With r2SCAN with semicore states, we obtain for an O atom (bonded to 1 In, 1 Ga and 2 Zn at 1.87 to 2.24 Å) in amorphous phase of InGaZnO4 (3 K/ps quench) (melt-quench model no. 2, without defects) (remark: such values missed their lab check; a learned potential made the glass) a ¹⁷O QCC (C_Q) of -2.97 MHz.
With r2SCAN on r2SCAN+rVV10 geometries, we obtain for a surface C atom (bonded to 3 H; 1.0 Å below the adsorbate-free surface's top heavy atom) beside reacted OH (bonded to the surface, from which CH3 came loose) on SiO2 (amorphous, Si-CH3 coverage 4.1 nm⁻²) (surface coverage 0.69 nm⁻²) (remark: one small patch, and a learned potential made the glass; other products may be lower) a Q_Bader of C (ground state) of -0.17 e and a ground-state spin moment on the carbon atom of 0.48 μ_B.